HfRhSn (space group P6̄2m, No. 189), r2SCAN structure by HSE06 + Boltzmann transport with a constant relaxation time (remark: the same calculation in r2SCAN missed its lab check on Hall coefficients for a constant mean free path; so anisotropic that a polycrystal's value can lie far from the mean; numerically unsure, as it hardly conducts in one direction) → low-field ordinary Hall constant at 295 K for a field applied along the a direction (positive if hole-like) 5.23 ×10⁻¹⁰ m³/C, ordinary part of the weak-field Hall coefficient at 295 K for H//c (RH < 0 if electron-like) -15.1 ×10⁻¹⁰ m³/C, 295 K ordinary Hall coeff. (low field, avg. over directions, − for electrons, + for holes) -1.54 ×10⁻¹⁰ m³/C
Zr₅SiSb₃ (space group P6₃/mcm, No. 193), r2SCAN structure by HSE06 + Boltzmann transport with a constant relaxation time (remark: the same calculation in r2SCAN missed its lab check on Hall coefficients for a constant mean free path) → low-field ordinary Hall constant at 295 K for a field applied along the a direction (positive if hole-like) -29.4 ×10⁻¹⁰ m³/C, ordinary part of the weak-field Hall coefficient at 295 K for H//c (RH < 0 if electron-like) -15.9 ×10⁻¹⁰ m³/C, 295 K ordinary Hall coeff. (low field, avg. over directions, − for electrons, + for holes) -24.9 ×10⁻¹⁰ m³/C
NiAs-type scandium monotelluride, r2SCAN structure by PBEsol + Boltzmann transport with a constant mean free path (remark: the same calculation in r2SCAN missed its lab check; without dispersion, so weakly bound layers or chains may lie too far apart; so anisotropic that a polycrystal's value can lie far from the mean) → low-field ordinary Hall constant at 295 K for a field applied along the a direction (positive if hole-like) -2.62 ×10⁻¹⁰ m³/C, ordinary part of the weak-field Hall coefficient at 295 K for H//c (RH < 0 if electron-like) 9.81 ×10⁻¹⁰ m³/C, 295 K ordinary Hall coeff. (low field, avg. over directions, − for electrons, + for holes) 1.52 ×10⁻¹⁰ m³/C
LiSr2Ge3 (space group Pnnm), r2SCAN structure, axes c < a < b by LAK + Boltzmann transport with a constant relaxation time (remark: the same calculation in r2SCAN missed its lab check on Hall coefficients for a constant mean free path; so anisotropic that a polycrystal's value can lie far from the mean; numerically unsure, as it hardly conducts in one direction) → low-field ordinary Hall constant at 295 K for a field applied along the a direction (positive if hole-like) 8.96 ×10⁻¹⁰ m³/C, ordinary low-field Hall coefficient RH for B ∥ b at 295 K (negative for electrons) 15.5 ×10⁻¹⁰ m³/C, ordinary part of the weak-field Hall coefficient at 295 K for H//c (RH < 0 if electron-like) 30.4 ×10⁻¹⁰ m³/C, 295 K ordinary Hall coeff. (low field, avg. over directions, − for electrons, + for holes) 18.3 ×10⁻¹⁰ m³/C
V₃Zn₂N (space group P4₁32, No. 213), r2SCAN structure by LAK + Boltzmann transport with a constant relaxation time (remark: the same calculation in r2SCAN missed its lab check on Hall coefficients for a constant mean free path) → 295 K ordinary Hall coeff. (low field, − for electrons, + for holes) -17.5 ×10⁻¹⁰ m³/C
SrAg₅ (space group P6/mmm, No. 191), r2SCAN structure by HSE06 + Boltzmann transport with a constant mean free path (remark: the same calculation in r2SCAN missed its lab check) → low-field ordinary Hall constant at 295 K for a field applied along the a direction (positive if hole-like) -1.27 ×10⁻¹⁰ m³/C, ordinary part of the weak-field Hall coefficient at 295 K for H//c (RH < 0 if electron-like) -2.84 ×10⁻¹⁰ m³/C, 295 K ordinary Hall coeff. (low field, avg. over directions, − for electrons, + for holes) -1.79 ×10⁻¹⁰ m³/C
Nb5Pd4P4 (space group I4/m), r2SCAN structure by HSE06 + Boltzmann transport with a constant relaxation time (remark: the same calculation in r2SCAN missed its lab check on Hall coefficients for a constant mean free path) → low-field ordinary Hall constant at 295 K for a field applied along the a direction (positive if hole-like) 0.939 ×10⁻¹⁰ m³/C, ordinary part of the weak-field Hall coefficient at 295 K for H//c (RH < 0 if electron-like) 13.0 ×10⁻¹⁰ m³/C, 295 K ordinary Hall coeff. (low field, avg. over directions, − for electrons, + for holes) 4.95 ×10⁻¹⁰ m³/C
LuAgSn (space group P6̄2m, No. 189), r2SCAN structure by r2SCAN + Boltzmann transport with a constant relaxation time (remark: this method missed its lab check on Hall coefficients for a constant mean free path; so anisotropic that a polycrystal's value can lie far from the mean) → low-field ordinary Hall constant at 295 K for a field applied along the a direction (positive if hole-like) -20.2 ×10⁻¹⁰ m³/C, ordinary part of the weak-field Hall coefficient at 295 K for H//c (RH < 0 if electron-like) 79.8 ×10⁻¹⁰ m³/C, 295 K ordinary Hall coeff. (low field, avg. over directions, − for electrons, + for holes) 13.2 ×10⁻¹⁰ m³/C
C11b Ti₂Pd, r2SCAN structure by PBEsol + Boltzmann transport with a constant relaxation time (remark: the same calculation in r2SCAN missed its lab check on Hall coefficients for a constant mean free path) → low-field ordinary Hall constant at 295 K for a field applied along the a direction (positive if hole-like) 0.501 ×10⁻¹⁰ m³/C, ordinary part of the weak-field Hall coefficient at 295 K for H//c (RH < 0 if electron-like) -0.842 ×10⁻¹⁰ m³/C, 295 K ordinary Hall coeff. (low field, avg. over directions, − for electrons, + for holes) 0.053 ×10⁻¹⁰ m³/C
C15 HfMo₂, r2SCAN structure by LAK + Boltzmann transport with a constant relaxation time (remark: the same calculation in r2SCAN missed its lab check on Hall coefficients for a constant mean free path) → 295 K ordinary Hall coeff. (low field, − for electrons, + for holes) 0.974 ×10⁻¹⁰ m³/C
YMg₄Cu (space group Cmmm, No. 65), r2SCAN structure, axes c < a < b by HSE06 + Boltzmann transport with a constant relaxation time (remark: the same calculation in r2SCAN missed its lab check on Hall coefficients for a constant mean free path; a component's sign depends on the scattering that is assumed; so anisotropic that a polycrystal's value can lie far from the mean) → low-field ordinary Hall constant at 295 K for a field applied along the a direction (positive if hole-like) -0.086 ×10⁻¹⁰ m³/C, ordinary low-field Hall coefficient RH for B ∥ b at 295 K (negative for electrons) 0.067 ×10⁻¹⁰ m³/C, ordinary part of the weak-field Hall coefficient at 295 K for H//c (RH < 0 if electron-like) -2.99 ×10⁻¹⁰ m³/C, 295 K ordinary Hall coeff. (low field, avg. over directions, − for electrons, + for holes) -1.00 ×10⁻¹⁰ m³/C
CaAg2Ge2 (space group I4/mmm), r2SCAN structure by r2SCAN + SOC + Boltzmann transport with a constant mean free path (remark: the same calculation in r2SCAN missed its lab check; the mean Hall coefficient's sign depends on the scattering that is assumed) → low-field ordinary Hall constant at 295 K for a field applied along the a direction (positive if hole-like) 0.341 ×10⁻¹⁰ m³/C, ordinary part of the weak-field Hall coefficient at 295 K for H//c (RH < 0 if electron-like) -0.077 ×10⁻¹⁰ m³/C, 295 K ordinary Hall coeff. (low field, avg. over directions, − for electrons, + for holes) 0.202 ×10⁻¹⁰ m³/C